First-principles data

rev-vdW-DF2 predicts that CH₂CHC adsorption on Ni-terminated δ-Ni₂Si(100), axes ordered b < a < c (remark: this method missed its lab check) has a ΔE_form (ref. CH₄(g) and H₂(g)) of 3.31 eV.
DD-PBE0 gives nitrogen substituting for oxygen in amorphous indium gallium zinc oxide (In:Ga:Zn = 1:3:2) (Fermi level at E_c, reference states 1/2 N₂ and 1/2 O₂, first shell of the O site before defect formation: Ga 1.84 Å, Zn 1.98 Å, Ga 2.01 Å, Zn 2.16 Å) (remark: a learned potential made the glass; not checked against measurements, and a related check on crystals missed; a single hole may be bound too weakly; one site in one model) a charged-state formation energy (q = 0) of 4.61 eV.
r2SCAN+rVV10//rev-vdW-DF2 predicts that the SiICH₃/Cu(111) adsorption system (remark: the same calculation in rev-vdW-DF2 missed its lab check; some starts fell apart, so it may be short-lived) has an E_form using CH₄, SiH₄, HI and H₂ gases as references of 0.82 eV.
r2SCAN+rVV10//rev-vdW-DF2 predicts that atomic H adsorbed on Al-terminated θ-CuAl2(001) precovered with 5.5 Cl per nm² (slab area 1.46 × 10⁻¹⁴ cm² per cell) (remark: the same calculation in rev-vdW-DF2 missed its lab check on clean surfaces) has a ΔE_form, H₂(g) reference of -0.18 eV and a ΔΔE_ads vs. clean surface (positive = weaker binding) of -0.10 eV.
HISS gives F on O's site in amorphous InGaZnO4 of low density (5.24 g/cm³) (at an O site originally bonded to Zn at 2.00 Å, In at 2.04 Å, In at 2.05 Å, Fermi level at the conduction band minimum, against ½F2 and ½O2) (remark: a learned potential made the glass; not checked against measurements; one site in one model) a charged-state formation energy (q = +1) of -0.71 eV and a charged-state formation energy (q = -1) of -0.10 eV.
r2SCAN+rVV10//rev-vdW-DF2 predicts that Ru(tmm)(CO) adsorbed on Ru(0001) (tmm: trimethylenemethane) (remark: the same calculation in rev-vdW-DF2 missed its lab check) has a formation energy taking Ru(s), CH₄(g), H₂O(g) and H₂(g) as the reference states of 4.57 eV.
r²SCAN predicts that a single W vacancy at the bcc-W(310) surface (surface reconstruction not considered) (remark: not checked against measurements) has an E_form vs. bulk of 0.27 eV.
RPBE//rev-vdW-DF2 predicts that Ti(HF)NF2 adsorbed on N/Ti-terminated TiN(100) (remark: the same calculation in rev-vdW-DF2 missed its lab check; a bond is so stretched that an adsorbate may be little more than its pieces; some starts fell apart, so it may be short-lived) has a formation energy taking Ti(s), HF(g), NH₃(g) and H₂(g) as the reference states of -3.70 eV.
rev-vdW-DF2 predicts that MoH2(cyclo[CCHCHCHCH])Cp adsorbed on Mo(110) (remark: this method missed its lab check) has a formation energy with Mo(s), CH₄(g) and H₂(g) as reference states of 7.14 eV.
rev-vdW-DF2 gives CH₃NCH/ScSi(010) (Sc/Si-terminated, axis convention c < a < b) (remark: this method missed its lab check) a reaction energy to form it from the gases CH₄, NH₃ and H₂ of 1.79 eV.
optB88-vdW//rev-vdW-DF2 predicts that CH₃N on the mixed aluminum/iridium-terminated IrAl (110) surface (remark: the same calculation in rev-vdW-DF2 missed its lab check) has a reaction energy to form it from the gases CH₄, NH₃ and H₂ of 0.63 eV.
DD-PBE0 predicts that F_O in amorphous In-Zn oxide (In:Zn = 1:2) (O site, host d(O–In) = 2.11, 2.13, 2.26, 2.32 Å, E_F = E_CBM, μ = ½E(F₂) and ½E(O₂)) (remark: a learned potential made the glass; not checked against measurements; one site in one model; the ion has left its site, so it's more like an interstitial near a neutral vacancy; includes a lasting rearrangement of the glass) has a charged-state formation energy (q = -1) of 0.01 eV.
optB88-vdW//rev-vdW-DF2 predicts that hfac adsorbed on Ir(111) (hfac: hexafluoroacetylacetonate) (remark: the same calculation in rev-vdW-DF2 missed its lab check) has an E_form using H₂O, CH₄, HF and H₂ gases as references of 8.30 eV.
r2SCAN+rVV10//rev-vdW-DF2 gives Rh(acac) adsorbed on Si-terminated MnP-type RhSi(011) (axes b < a < c) (acac: acetylacetonate) (remark: the same calculation in rev-vdW-DF2 missed its lab check) a formation energy taking Rh(s), CH₄(g), H₂O(g) and H₂(g) as the reference states of 4.04 eV.
r2SCAN+rVV10//rev-vdW-DF2 predicts that NH2 adsorbed on Si-terminated tetragonal MoSi2(112) precovered with 16.9 Si per nm² (1.24 nm² cell) (remark: the same calculation in rev-vdW-DF2 missed its lab check on clean surfaces; the surface itself rearranges; the layer rearranges into a lower form than its reference; the layer has a lower arrangement that the search missed) has a ΔE_form (ref. NH₃(g) and H₂(g)) of -1.15 eV and a ΔΔE_ads vs. clean surface (positive = weaker binding) of -0.04 eV.
RPBE//rev-vdW-DF2 predicts that Rh(CH3C(O)CHC(CH2)O)(C2H4)2 adsorbed on Rh(111) precovered with 23.5 B per nm² (1.57 nm² cell) (remark: the same calculation in rev-vdW-DF2 missed its lab check on clean surfaces; the surface itself rearranges; the layer rearranges into a lower form than its reference; the search may have missed a lower arrangement of the layer) has a formation energy taking Rh(s), CH₄(g), H₂O(g) and H₂(g) as the reference states of 10.48 eV.
rev-vdW-DF2 gives SiClF₂ on the silicon-terminated IrSi(011) surface, Miller index referred to axes b < a < c (remark: this method missed its lab check; some starts fell apart, so it may be short-lived) an E_form using HF, SiH₄, HCl and H₂ gases as references of -4.76 eV.
r2SCAN+rVV10//rev-vdW-DF2 gives Mo((CH3)3CN)2(N(CH3)2)2(NH3) adsorbed on Mo/N-terminated β-Mo2N(001) (remark: the same calculation in rev-vdW-DF2 missed its lab check; the program warned about an electronic state) a formation energy taking Mo(s), CH₄(g), NH₃(g) and H₂(g) as the reference states of 5.24 eV.
HSE06 (relaxed in HSE06) predicts that an interstitial O₂ molecule in a-InGaZnO of composition In:Ga:Zn = 1:1:2 (at a site beside a void where it rests at charge 0 as a triplet O2 molecule, with O bonded to no metal, and O bonded to Zn at 2.36 Å, Zn at 2.44 Å, Fermi level at the conduction band minimum, against O2 gas) (remark: a learned potential made the glass; not checked against measurements, and a related check on crystals missed; without dispersion; one site in one model) has a charged-state formation energy (q = 0) of 1.80 eV, a charged-state formation energy (q = -1) of 1.12 eV and a charged-state formation energy (q = -2) of 0.35 eV.
r2SCAN+rVV10//rev-vdW-DF2 predicts that SiI2N(CH3)2 adsorbed on Si-terminated TaSi2(10-12) (remark: the same calculation in rev-vdW-DF2 missed its lab check) has a ΔE_form against gas-phase CH₄, NH₃, SiH₄, HI and H₂ of -1.66 eV.
DD-PBE0 predicts that F_O in a-Ga₂O₃ (on a threefold O site with Ga neighbors at 1.82, 1.87 and 2.16 Å in the pristine host, Fermi energy at the conduction band edge, with respect to ½F₂ and ½O₂) (remark: a learned potential made the glass; not checked against measurements; one site in one model) has a charged-state formation energy (q = +1) of 0.46 eV and a charged-state formation energy (q = -1) of -0.50 eV.
optB88-vdW//rev-vdW-DF2 gives Al(N(CH3)3) adsorbed on Al/Rh-terminated RhAl(110) (remark: the same calculation in rev-vdW-DF2 missed its lab check) a formation energy taking Al(s), CH₄(g), NH₃(g) and H₂(g) as the reference states of 0.46 eV.
optB88-vdW//rev-vdW-DF2 gives SiHN(C(CH₃)(NCH₃))(CH₃) adsorbed at the (111) facet of Ni (remark: the same calculation in rev-vdW-DF2 missed its lab check) an E_form using CH₄, NH₃, SiH₄ and H₂ gases as references of 1.95 eV.
optB88-vdW//rev-vdW-DF2 predicts that CH3CHCHC adsorbed on Si-terminated HfSi(210) (axes b < c < a) (remark: the same calculation in rev-vdW-DF2 missed its lab check) has a ΔE_form (ref. CH₄(g) and H₂(g)) of 3.28 eV.
r²SCAN gives Cl_O in amorphous In-Ga oxide (In:Ga = 1:2) (O site originally coordinated by Ga (1.83 Å) and two In (2.06, 2.15 Å), E_F at the CBM, referenced to ½Cl₂ and ½O₂) (remark: a learned potential made the glass; not checked against measurements; one site in one model) a charged-state formation energy (q = +1) of 1.96 eV.
rev-vdW-DF2 predicts that adsorbed AlCl₄ on the Al-terminated γ-TiAl(110) surface (remark: this method missed its lab check) has a formation energy with Al(s), HCl(g) and H₂(g) as reference states of -6.08 eV.
optB88-vdW//rev-vdW-DF2 predicts that Ru(Me-amd)2 adsorbed on Ru/Si-terminated CsCl-type RuSi(110) (Me-amd: N,N'-dimethylacetamidinate) (remark: the same calculation in rev-vdW-DF2 missed its lab check) has a formation energy taking Ru(s), CH₄(g), NH₃(g) and H₂(g) as the reference states of 6.86 eV.
HSE06 (relaxed in HSE06) gives fluorine substituting for oxygen in amorphous indium gallium zinc oxide (In:Ga:Zn = 1:3:6) (O site, host d(O–Zn) = 1.97, 1.97, 1.98, 2.07 Å, E_F = E_CBM, μ = ½E(F₂) and ½E(O₂)) (remark: a learned potential made the glass; not checked against measurements; one site in one model) a charged-state formation energy (q = +1) of -0.54 eV.
optB88-vdW//rev-vdW-DF2 predicts that CHCC adsorbed on Si-terminated CoSi2(111) (remark: the same calculation in rev-vdW-DF2 missed its lab check) has a ΔE_form (ref. CH₄(g) and H₂(g)) of 5.17 eV.
HSE06 (relaxed in HSE06) gives Cl_O in amorphous In-Ga oxide (In:Ga = 1:1) (on a threefold O site with Ga neighbors at 1.85, 1.88 and 2.04 Å in the pristine host, Fermi energy at the conduction band edge, with respect to ½Cl₂ and ½O₂) (remark: a learned potential made the glass; not checked against measurements; one site in one model; the ion has left its site, so it's more like an interstitial near a neutral vacancy; includes a lasting rearrangement of the glass) a charged-state formation energy (q = -1) of 3.92 eV.
r2SCAN+rVV10//rev-vdW-DF2 predicts that CH3NCHCH adsorbed on Co/Si-terminated CoSi(100) (remark: the same calculation in rev-vdW-DF2 missed its lab check; the slab's lower magnetic state isn't used) has a reaction energy to form it from the gases CH₄, NH₃ and H₂ of 3.14 eV.
RPBE//rev-vdW-DF2 gives SiFCH3 adsorbed on Si-terminated C54-TiSi2(111) (remark: the same calculation in rev-vdW-DF2 missed its lab check) an E_form using CH₄, SiH₄, HF and H₂ gases as references of -0.67 eV.